compound & symmetry & system & functional & remark & specific surface energy [J/m2] \\
\hline
ZnIrNbMg(311) slab & F-43m & - & DFT-r2SCAN & may be polar & 1.94 \\
Sc2Se3 & Fddd & (010) surface & DFT-r2SCAN & - & 0.47 \\
Ag$_3$Ga$_2$As$_3$O$_{12}$(110) slab & Ia-3d & - & DFT-r2SCAN & - & 1.26 \\
SrCo2O4 & Pnma & (011) surface, no spin & DFT-r2SCAN & - & 1.43 \\